Calculated properties

scandium zirconium carbide (ScZr3C) in Pm-3m
functional: HSE06 hybrid DFT
computed E_gap: 0.0 eV

ScZr2 in I4/mmm
functional: optB86b-vdW
ΔHf: 0.0 eV atom⁻¹

calcium zinc platinum germanide (CaZnPtGe2) in I-4m2
functional: PET-OMAD-S (machine-learned potential)
remark: doubtful: the cell is unstable against strain in DFT
bulk modulus: 90 GPa

Mo2SiGe in Cmmm
functional: LDA (VWN)
density of states within about 0.2 eV of the Fermi energy: 0.861 states/eV per atom
mean Fermi velocity ⟨vF⟩: 5.064 10⁵ m/s

TaNb2Mo3 in Amm2
functional: HSE12s
density of states within about 0.2 eV of the Fermi energy: 0.574 states/eV per atom

Y3PBi2 in P-3m1
functional: r2SCAN meta-GGA
lowest optical phonon frequency at Γ (imaginary shown as negative): 71.97 1/cm

Mg4Hg2TeS5 in P1
functional: HSE06 hybrid DFT
ΔHf: -1.0 eV atom⁻¹

scandium zirconium phosphide (ScZrP2) in P4/mmm
functional: HSE06 hybrid DFT
density of states within about 0.2 eV of the Fermi energy: 0.275 states/eV per atom
mean Fermi velocity ⟨vF⟩: 8.610 10⁵ m/s
GH: 83.67 GPa
Young's modulus (Voigt–Reuss–Hill average): 206.0 GPa
elastic constant C11: 227.9 GPa
elastic constant C12: 113.1 GPa

SiGe3 in R3m
functional: DFT (PBEsol)
remark: without LO-TO splitting
maximum zone-center phonon frequency (no LO-TO splitting): 396 1/cm

Mg2NiAu3 in R-3m
functional: DFT (PBEsol)
density of states within about 0.2 eV of the Fermi energy: 0.477 states/eV per atom
GH: 36.81 GPa
Young's modulus (Voigt–Reuss–Hill average): 100.3 GPa
elastic constant C11: 193.6 GPa
elastic constant C12: 106.0 GPa
elastic constant C13: 80.83 GPa

CuSnS3 in R-3, -2.25% uniaxial strain along [0001]
functional: r²SCAN-L
density of states within about 0.2 eV of the Fermi energy: 0.766 states/eV per atom

Lu2HfZrN2O4 in C2
functional: DFT (PBEsol)
atomic volume: 13 Å³/atom